{"formula": "CaZrSb2", "sg": "R-3m", "case": "(11-20) surface, 6.3 Å film", "xc": "DFT (PBE)", "electron work function [eV]": 3.98}
{"formula": "MoSeS", "sg": "Pm, monoclinic", "case": "2D sheet, thickness of 2 layers", "xc": "PBE+D3(BJ)", "remark": "doubtful", "valence band maximum below the vacuum level [eV]": 5.11}
{"formula": "ordered Sn0.5Ge0.25Si0.25O2", "sg": "C2/m, monoclinic", "xc": "HSE06@PBE", "calculated width of the largest electronic gap close to EF [eV]": 3.381, "calculated electronic gap between occupied and empty levels [eV]": 3.381}
{"formula": "InAl2P3 (indium aluminum phosphide)", "sg": "Imm2, orthorhombic", "xc": "HSE06@PBE", "calculated width of the largest electronic gap close to EF [eV]": 2.213, "calculated electronic gap between occupied and empty levels [eV]": 2.213}